DFT results

According to r²SCAN+rVV10, the reaction aniline → NHPh* + H* (by N-H scission) on clean Rh(111) (surface cell area 0.99 nm²) (remark: r2SCAN+rVV10's magnetism here may be an artefact) has a d_TS(N–H) of the bond cleaved in the reaction of 1.45 Å, a lower bound on the imaginary frequency of the transition state of 1159 cm^-1 and a zero-point energy correction to the transition-state energy relative to the separated reactants of -0.24 eV.
At the r²SCAN+rVV10 level, the etch step *NH + HBr(g) → Br (on 1 Si) + *NH-H (HBr splitting its H-Br bond; once the site has reacted with 1 HBr) on uncovered (10-10) surface of beta-phase Si3N4 (cell area 1.32 nm²) shows a N-H distance at the transition state (a bond that the reaction forms) of 2.16 Å and a scissile Br–H bond length in the transition structure of 1.50 Å.
At the r²SCAN+rVV10 level, the etch step *NH + HCl(g) → Cl (on 1 Ti) + *NH-H (HCl splitting its H-Cl bond; once the site has reacted with 1 HCl) on bare TiN(100) (1.16 nm² cell) shows an interatomic N-H distance in the activated complex (bond made by the reaction) of 1.51 Å, a r(Cl-H) at the TS, bond broken of 1.45 Å and a lower bound on the imaginary frequency of the transition state of 463 cm^-1.
According to r²SCAN+rVV10, the reaction O-SiH2(NEt2)* + NH2 → O-SiH2(NEtCHMe)* + NH3 (hydrogen abstraction by a radical; following O-H* + SiH2(NEt2)2 → O-SiH2(NEt2)* + HNEt2; the grafted Si is bonded to one O of the surface) on (101) surface of α-cristobalite SiO2 with 4.9 Q³ silanols per nm² (cell area 1.63 nm²) has a saddle-point distance R(N···H) of the bond formed in the reaction of 1.44 Å, a TS bond length of the scissile C-H bond of 1.22 Å and a lower bound on the imaginary frequency of the transition state of 655 cm^-1.
According to r²SCAN+rVV10, the reaction pyrrole → NC4H4* + H* (by N-H scission) on clean Cu(111) (surface cell area 0.88 nm²) has a d_TS(N–H) of the bond cleaved in the reaction of 1.52 Å, a lower bound on the imaginary frequency of the transition state of 1276 cm^-1 and a zero-point energy correction to the transition-state energy relative to the separated reactants of -0.24 eV.
At the r²SCAN+rVV10 level, the etch step *NH + HF(g) → F (on 1 Al) + *NH-H (HF splitting its H-F bond) on F/H-terminated AlN(10-10) (one F per surface Al, one H per surface N) (cell area 0.93 nm²) shows a N-H distance at the transition state (a bond that the reaction forms) of 1.19 Å, a scissile F–H bond length in the transition structure of 1.22 Å and a lower bound on the imaginary frequency of the transition state of 318 cm^-1.
At the r²SCAN+rVV10 level, the reaction aniline → NHPh* + H* (by N-H scission) on Ru(0001) at full monolayer H* coverage on fcc sites (surface cell area 1.01 nm²) shows a d_TS(N–H) of the bond cleaved in the reaction of 1.73 Å, a lower bound on the imaginary frequency of the transition state of 586 cm^-1 and a zero-point energy correction to the transition-state energy relative to the separated reactants of -0.19 eV.
At the r²SCAN+rVV10 level, the reaction NH2* + H* → NH3(g) (recombinative desorption) at two neighbouring top atoms (Ga-NH2 and Ga-H) on otherwise H-covered GaN(0001), strained by −1.5% in its plane (H on three top atoms in four, 1.02 nm² cell) (remark: the surface rearranged as it relaxed) shows a R(N-H) in the transition-state geometry, new bond of 1.41 Å, a d(Ga–H) at the TS (bond cleaved) of 1.83 Å, a d(Ga–N) at the TS (bond cleaved) of 1.94 Å and a lower bound on the imaginary frequency of the transition state of 1210 cm^-1.
According to r²SCAN+rVV10, the reaction aniline → NHPh* + H* (by N-H scission) on clean Ta(110) (surface cell area 1.23 nm²) has a d_TS(N–H) of the bond cleaved in the reaction of 1.35 Å and a lower bound on the imaginary frequency of the transition state of 1381 cm^-1.
At the r²SCAN+rVV10 level, the reaction NH2* + H* → NH3(g) (recombinative desorption) at two neighbouring top atoms (Ga-NH2 and Ga-H) on (0001)-oriented GaN with an otherwise H-terminated surface and one Si in place of the nearest top atom of the same kind that is not bound to the reacting site (0.75 ML H coverage, 1.05 nm² surface cell) (remark: the surface rearranged as it relaxed) shows a R(N-H) in the transition-state geometry, new bond of 1.42 Å, a d(Ga–H) at the TS (bond cleaved) of 1.81 Å, a d(Ga–N) at the TS (bond cleaved) of 1.93 Å and a lower bound on the imaginary frequency of the transition state of 1203 cm^-1.